First-principles data

When the gas-phase dissociative electron attachment e⁻ + nOctSH → CH2CH2CH2CH2CH2CH2SH + C2H5⁻ (parent molecule: 1-octanethiol) is calculated with CCSD(T)//ωB97X-D3(BJ) (remark: not checked against measurements), the thermochemical onset at 0 K is 3.97 eV.